ordered HgSe0.5Te0.5 in R3m by OFR2 -> cell volume per atom 31.9 Å3/atom
ScPt6Ag in P4/mmm, +0.8% biaxial strain parallel to (001) by r²SCAN -> length of lattice vector a 3.997 Å, c-axis length 7.921 Å, volumetric mass density 17.37 g/cm^3, average nearest-neighbor distance 2.806 Å, smallest first-neighbour distance of scandium 2.799 Å, distance from scandium to the furthest atom in its first coordination sphere 2.826 Å
Ti6Y2N in P-3m1 by LDA (remark: doubtful: the average over energy may be far from the value at the Fermi level itself, and can even change the other way) -> DOS within ~0.2 eV of EF 1.244 states/eV per atom
CsK2InBr4 in I4/mmm, under 1 GPa by r2SCAN-L -> theoretical Eg (direct) 2.696 eV
CSe2 in Pa-3, under 3 GPa by LDA (remark: doubtful) -> average electron effective mass 1.33 m_0
UAsTe in P4/nmm by PBEsol -> DOS within ~0.2 eV of EF 2.578 states/eV per atom, spin polarisation near the Fermi level 87.73 %, Hill shear modulus 39.16 GPa, Young's modulus (Voigt–Reuss–Hill average) 101.7 GPa, second-order elastic constant C11 130.3 GPa, second-order elastic constant C12 72.31 GPa
LaAu2AlO4 in C2/m by RPA@r2SCAN -> formation energy per atom -2.00 eV atom⁻¹
NbPt8 in I4/mmm by MACE-MPA-0 (machine-learned potential) -> Hill shear modulus 77.46 GPa, Young's modulus (Voigt–Reuss–Hill average) 211.3 GPa, second-order elastic constant C11 369.0 GPa, second-order elastic constant C12 185.9 GPa, second-order elastic constant C13 223.1 GPa, second-order elastic constant C33 332.5 GPa
C14H10Br4FeS9 in P-1, under 4 GPa by rVV10 -> magnetic moment per atom 0.13 Bohr magnetons per atom
WSnTe4 in Cm by r2SCAN+rVV10 -> theoretical bandgap 0.00 eV
DyCu2Ga2 in I4/mmm by PET-OMat-S (machine-learned potential) -> Hill shear modulus 26.58 GPa, Young's modulus (Voigt–Reuss–Hill average) 72.69 GPa, second-order elastic constant C11 128.4 GPa, second-order elastic constant C12 64.42 GPa, second-order elastic constant C13 80.34 GPa, second-order elastic constant C33 115.2 GPa
CoPtNi2Si5 in Imm2, +1.5% biaxial strain parallel to (001) by PET-OMat-S (machine-learned potential) -> cell volume per atom 13.7 Å3/atom